Calculated properties

gas-phase reaction InMe2(NH2) → InMe2 + NH2 | a collision-limit estimate on r²SCAN-D4//PBE0-D3(BJ) (remark: not checked against measurements) | upper-limit estimate of log10(k∞ / s⁻¹) at T = 200 °C -14.9 | upper-limit estimate of log10(k∞ / s⁻¹) at T = 300 °C -9.1 | upper-limit estimate of log10(k∞ / s⁻¹) at T = 400 °C -5.1
third intermediate in the aqueous cleavage of the Si-Ge bond of SiH(GeH3)F-GeH3 (a cluster model of SiGe) by HF2⁻, 3 further explicit waters, etchant at 1 mol/L, associative path; at this point: with the bond broken and a new group on the center | B3LYP-D4/C-PCM | Si–Ge(leaving group) distance 5.968 Å
methylated amorphous SiO2 (a model of SiOCH), with 2.8 Si-CH3 and 1.4 OH per nm², bis(ethylcyclopentadienyl)ruthenium adsorbed on a full inhibitor layer of (dimethylamino)dimethyl(3,3,3-trifluoropropyl)silane (bound by SiMe2(C2H4CF3)(NMe2) + H* → SiC5H10F3* + C2H7N; 0.7 per nm²), 1.45 nm² cell | ωB97M-V//r²SCAN+rVV10 (remark: not checked against measurements; one patch of a glass that a learned potential made; the slab may have a lower form) | adsorption energy of the intact molecule, negative when bound -0.82 eV
the gas-phase dissociative ionization e⁻ + CpH → Cp⁺ + H + 2 e⁻, parent molecule: cyclopentadiene | B2GP-PLYP-D3(BJ)//ωB97X-D3(BJ) (remark: this method's mean absolute error is over its lab check's limit) | 0 K thermochemical threshold energy 11.59 eV
Pt (space group Fm-3m, #225), isolated [111] nanowire with a diameter of 0.93 nm, made, 31 atoms per unit cell | PBEsol (remark: this method missed its lab check on elements' work functions) | workfunction ϕ 5.43 eV
polar orthorhombic (Pca21) HfO2 with Eu on 12.5% of the cation sites and compensating vacancies on 3.12% of the O sites, stress-free, one quasi-random Hf28Eu4O62 cell | LDA | one third of the trace of the static dielectric tensor at fixed strain 22.7 | static dielectric constant for E ∥ a (long axis), clamped cell 20.0 | b-axis static k value at fixed strain 23.3 | low-frequency dielectric constant along [001], the polar axis, at constant strain 24.8
CO2/CoSi2(111) (Si-terminated) | optB88-vdW//rev-vdW-DF2 (remark: the same calculation in rev-vdW-DF2 missed its lab check) | adsorption energy (negative values indicate binding) -0.63 eV | formation energy relative to H2O(g), CH4(g) and H2(g) 1.25 eV
BaTiO3 (perovskite, 8 f.u. cell, 1 Ge in place of Ti), fully relaxed, space group R3m | r²SCAN+rVV10 (remark: not checked against measurements) | O-projected weight of the valence band edge 0.99 | Ti weight at the conduction band minimum (CBM) 0.90 | O weight at the conduction band minimum (CBM) 0.09
SrPt3Al2 (space group P6/mmm) | HSE06 (remark: not checked against measurements; the lattice has imaginary phonons at 295 K in one or more functionals) | total Fermi surface area, summed over both spins 19.0 Å⁻² | average Fermi velocity 11.7 ×10⁵ m/s | Fermi-level DOS per atom 0.209 states/(eV atom)
one Pt atom on free-standing pristine monolayer 1T-TiS2 | r²SCAN+rVV10 (remark: this method missed its lab check) | adsorption energy at the most stable site, relative to the isolated atom (positive = bound) 4.69 eV | energy of the transition state for crossing the sheet, with the free atom as zero -2.76 eV | lowest-energy-site energy with respect to bulk platinum 1.42 eV | energy at the through-sheet saddle point with respect to bulk platinum 3.35 eV
adsorbed-state dissociation Ni(CH3C(O)CC(CH3)O)* → Ni* + CH3C(O)CC(CH3)O* on NiAl(110) terminated by both Al and Ni | harmonic transition-state theory on r²SCAN+rVV10//rev-vdW-DF2 (remark: the same calculation in rev-vdW-DF2 missed its lab check on barriers; no saddle was found on the path) | 200 °C forward rate constant, log10(k/s⁻¹) 8.5 | 300 °C forward rate constant, log10(k/s⁻¹) 9.5 | 400 °C forward rate constant, log10(k/s⁻¹) 10.2 | log10 of the reverse reaction rate per site in s⁻¹ at unit coverages and 300 °C 12.3
free-standing HfO2 slab (parent phase: polar orthorhombic Pca21, orientation: (011), cation layers: 8), polar c axis, 1 O adsorbed as peroxide per 37 Å² cell on each surface | r²SCAN+rVV10 (remark: not checked against measurements; only metastable; rough) | singlet-to-triplet excitation energy 3.6 eV
single Cu adatom on a 1-ML pseudomorphic Ru overlayer on Rh(111) | RPBE (remark: the same calculation in r2SCAN+rVV10 missed its lab check on metal adatoms; the added element's arrangement is assumed) | atomic adsorption energy with respect to the isolated atom (negative means binding) -2.843 eV
an extra K atom in organosilicate glass (SiCOH) with one methyl group to three Si, charge +1, mean over cells | PBEsol on r²SCAN geometries (remark: not checked against measurements; the glass is a bond-switching model) | Em (10 Å, from lowest-energy site) 0.50 eV
S in place of one Al atom 2.7 Å below the Al-terminated γ-TiAl(110) surface, indices of the four-atom cell | rev-vdW-DF2 (remark: this method missed its lab check on pure metals) | substitution energy of S for Al (S referenced to gas-phase H2S minus H2, Al to solid Al) 0.20 eV | segregation energy E_seg with respect to the same type of site at a depth of 5.5 Å (negative if this site is favoured) 0.12 eV
In(OH)2(H2O)–PH2 + H2O (aqueous In–P cleavage, InP cluster model), 1 further explicit water, in pure water, hydrolysis | ωB97M-V/SMD//B3LYP-D4 (remark: this method missed its lab check; the metal has fewer neighbors than in many solids, so may react far more easily than its film; the metal may hold too few waters; ωB97M-V's barriers on metals are below measured ones) | gas-phase electronic energy component of the Gibbs free energy of activation at 25 °C 41.5 kJ/mol | continuum solvation contribution to the Gibbs energy of activation at 25 °C 21.4 kJ/mol | zero-point component ΔE_ZPE of the Gibbs activation energy at 25 °C -4.6 kJ/mol | thermal enthalpy part of the Gibbs energy barrier at 25 °C -5.1 kJ/mol | −TΔS contribution to ΔG‡ at 25 °C 45.7 kJ/mol